BaZnO2 (P3121) was studied in r2SCAN with the gap of HSE06, with independent particles, where its highest principal long-wave refractive index equals 1.91 and its energy of the single oscillator that stands for its dispersion equals 8.9 eV.
Within r2SCAN with the gap of HSE06, with independent particles, MgCdZn2Te4 (I-42m) is found to have a highest principal long-wave refractive index of 2.59 and an energy of the single oscillator that stands for its dispersion of 4.9 eV.
Within r2SCAN with the gap of HSE06, with independent particles, Ba3Nb2O8 (R-3) is found to have a highest principal long-wave refractive index of 1.93 and an energy of the single oscillator that stands for its dispersion of 9.9 eV.
Within r2SCAN with the gap of HSE06, with independent particles, PbTi2O5 (C2) is found to have a highest principal long-wave refractive index of 2.38 and an energy of the single oscillator that stands for its dispersion of 7.0 eV.
MgZr(BO3)2 (R-3) was studied in r2SCAN with the gap of HSE06, with independent particles, where its highest principal long-wave refractive index equals 1.82 and its energy of the single oscillator that stands for its dispersion equals 11.4 eV.
Ca2Ti3O8 (C2/m) was studied in r2SCAN with the gap of HSE06, with independent particles, where its highest principal long-wave refractive index equals 2.10 and its energy of the single oscillator that stands for its dispersion equals 8.0 eV.